Simulation summary

A hydroxyl's O at an O vacancy holding two H (charge +2) in amorphous InGaZnO4 (cooled at 270 K/ps) was studied in LAK ΔSCF on r²SCAN geometries (remark: a learned potential made the glass; some sites include a lasting rearrangement of the glass), where its 1σ spread of the O 1s core-level binding-energy shift over 8 sites equals 0.40 eV.
Within r²SCAN ΔSCF, the O atom (of those within 4 Å) whose 1s level changes most at an O vacancy (charge +2) in amorphous 1:1:2 indium-gallium-zinc oxide (remark: not checked against measurements; a learned potential made the glass; some sites aren't minima in HSE06; most sites include a lasting rearrangement of the glass) is found to have a 1σ spread of the O 1s core-level binding-energy shift over 19 sites of 0.55 eV.